amorphous In-Zn mixed oxide with a molar In-to-Zn ratio of 5:1, O atom (bonded to 3 In and 1 Zn; 3.18 Å from the defect) at an O vacancy (charge 0; the missing O was bonded to 4 In; nearest metals In at 1.8 Å, In at 2.0 Å, In at 2.8 Å, In at 2.8 Å and In at 3.7 Å) by HSE06 on r2SCAN geometries (remark: such values missed their lab check; a learned potential made the glass; the structure isn't a minimum in HSE06; it may ionize in a larger cell; includes a lasting rearrangement of the glass) -> nuclear quadrupole coupling constant C_Q of ¹⁷O -2.97 MHz
a stack of amorphous SiO2 on amorphous InGaZnO4 (model 2), interface 2 by TASK (remark: one small model of the interface; the same calculation in HSE06 missed its lab check) -> valence-band-edge difference, amorphous InGaZnO4 minus amorphous SiO2 0.93 eV, E_CBM(a-SiO2) − E_CBM(a-InGaZnO4) 5.09 eV
O vacancy in a-Ga2O3, mean over 4 sites with 4 Ga around the O site, Fermi level at the conduction band minimum, against ½O2 by HSE06 (remark: a learned potential made the glass; not checked against measurements) -> formation energy in charge state +2 4.75 eV, formation energy in charge state 0 3.84 eV
Si–O bond cleavage in Si(OH)2F-OSiH3 (a cluster model of SiO2) by aqueous F⁻ in the presence of NH4⁺, 3 additional explicit water molecules, 1 M preassociated etchant, associative pathway by ωB97M-V/SMD//B3LYP-D4 (remark: this method missed its lab check) -> electronic energy of the entrance-channel complex relative to the separated-reactant asymptote -59.0 kJ mol⁻¹, ΔE_elec of TS1 (Si-F formation) vs. separated reactants -46.7 kJ mol⁻¹, adduct-intermediate electronic energy measured from the reactants at infinite separation -76.3 kJ mol⁻¹, electronic energy of TS2 (Si-O bond cleavage) relative to the separated reactants -9.6 kJ mol⁻¹, electronic energy of the product complex relative to the isolated reactants -43.2 kJ mol⁻¹
non-crystalline InGaZnO4, O atom (bonded to 2 In and 1 Ga; 3.11 Å from the defect) at an O vacancy holding one H (charge +1; as H on metal; the missing O was bonded to 1 In, 1 Ga and 2 Zn; nearest metals Ga at 2.0 Å, Zn at 2.2 Å, Zn at 2.4 Å, In at 3.0 Å and Ga at 3.1 Å) by LAK on r2SCAN geometries (remark: such values missed their lab check; a learned potential made the glass) -> nuclear quadrupole coupling constant C_Q of ¹⁷O 3.68 MHz
w-AlN, N-site O, direction-averaged, q = +1, n_def = 1e20 cm⁻³, carrier-phonon scattering not included by r2SCAN + T-matrix and Boltzmann transport (remark: this method missed its lab check on dopants that give free carriers; the defect's scattering is probably a little low) -> relative lowering of the 300 K lattice thermal conductivity 13 %, excess thermal resistivity at 300 K 0.45 m K/kW
ScAl7N8 (scandium aluminum nitride) (Cm, monoclinic), interstitial Na, chemically ordered alloy, elemental reservoirs (Δμi = 0 for all species) by r2SCAN with HSE06 band edges (remark: a lower state may be missing; not checked against measurements) -> defect formation energy with EF halfway between the VBM and CBM 3.35 eV, most stable charge state with the Fermi level at midgap 1 e
Mo(C6H6)(CO)2⁻ + CO dissociation channel of gas-phase Mo(C6H6)(CO)3⁻ by ωB97M-V//ωB97X-D3(BJ) (remark: not checked against measurements) -> energy of dissociation at 0 K 1.25 eV
RhF* dissociation to Rh* and F* on the Rh(111) surface by harmonic transition-state theory on r2SCAN+rVV10//rev-vdW-DF2 (remark: the same calculation in rev-vdW-DF2 missed its lab check on barriers; the slab's lower magnetic state isn't used) -> base-10 logarithm of the forward reaction rate constant in s⁻¹ at 200 °C 5.2, base-10 logarithm of the forward reaction rate constant in s⁻¹ at 300 °C 6.5, base-10 logarithm of the forward reaction rate constant in s⁻¹ at 400 °C 7.4, log10 of the reverse rate constant in s⁻¹ at 300 °C, per site at unit coverages 11.3
a free-standing (101) film of 8 cation layers cut from polar orthorhombic (Pca21) HfO2, polar axis c, with 3 × (O replaced by 2 F) on each face per 36 Å² cell by one-shot HSE06 on r2SCAN+rVV10 orbitals and geometries (remark: not checked against measurements; it may have no barrier to the lower form; only metastable; the k-mesh can miss a band edge) -> ionization energy at the positive polar face 9.42 eV, VBM depth below the vacuum level of the negative polar face 11.00 eV, χ (P⁺ surface) 3.92 eV, EA (negative polar face) 5.51 eV, calculated band-gap energy (counting any surface states) 5.50 eV
a-InGaZnO (In:Ga:Zn = 4:2:3), Ga atom (bonded to 4 O; to 5 O without the defect; 2.31 Å from the defect) at an O vacancy (charge +2; the missing O was bonded to 2 In, 1 Ga and 1 Zn; nearest metals Zn at 2.0 Å, In at 2.2 Å, Ga at 2.3 Å, In at 2.6 Å and Zn at 3.1 Å) by r2SCAN (remark: not checked against measurements; a learned potential made the glass; without the cell's charged background, about 0.2 eV higher per unit of positive charge; with the core hole its sign may differ) -> Ga 1s BE shift (initial state only) vs. mean Ga BE of the defect-free film 0.13 eV, initial-state gallium 1s core-electron binding energy minus that of the same atom without the defect -0.01 eV
self-trapped hole center in the peroxide configuration (q = +2) in amorphous In-Ga-Zn oxide (2:1:2 cation ratio), localized within a few Å of an O site at the valence band maximum, originally coordinated by two In (2.02, 2.08 Å) and one Zn (2.14 Å), Fermi level at the CBM, referenced to the pristine film by HISS (remark: a learned potential made the glass; not checked against measurements, and a related check on crystals missed; one site in one model; includes a lasting rearrangement of the glass) -> formation energy in charge state +2 3.70 eV
bare Mo(110), reaction Et* → CH2=CH2* + H* (ligand's decomposition on a metal; following C2H6 → Et* + H), 1.12 nm² cell by transition-state theory on RPBE//r2SCAN+rVV10 -> decadic logarithm of the kinetic constant for passing over the barrier, k in s⁻¹, at 100 °C 10.0, decadic logarithm of the kinetic constant for passing over the barrier, k in s⁻¹, at 200 °C 10.7, decadic logarithm of the kinetic constant for passing over the barrier, k in s⁻¹, at 300 °C 11.1, decadic logarithm of the kinetic constant for passing over the barrier, k in s⁻¹, at 400 °C 11.5
surface reaction SiClF* → SiF* + Cl* on the Si-terminated IrSi(011) surface (axes b < a < c) by optB88-vdW//rev-vdW-DF2 (remark: not checked against measurements) -> surface reaction energy ΔE, each adsorbate in its own cell 0.08 eV
clean Cu(111) surface, full inhibitor layer of (diethylamino)trimethylsilane (bound by SiMe3(NEt2) → SiC7H18N* + ½ H2), 1.48 nm² slab cell, inhibitor loading 1.3 molecules/nm² by r2SCAN+rVV10 (remark: this method missed its lab check on layers' densities and losses; the full layer is unfavourable at 200 °C and 100 Pa; this layer may not form) -> mean ΔE_rxn per molecule -0.05 eV, ΔE_rxn for re-adsorbing the most weakly bound molecule 0.03 eV
polar Pca2₁ ZrO2 containing Y on 6.25% of cation sites together with compensating O-site vacancies on 1.56% of O sites, -1% biaxial strain relative to the polar phase's (111) plane, lowest-energy orientation for this phase, one Zr30Y2O63 SQS cell by r2SCAN+rVV10 -> average volume per cation 33.91 Å^3, average biaxial film stress σf (compressive negative) -3.4 GPa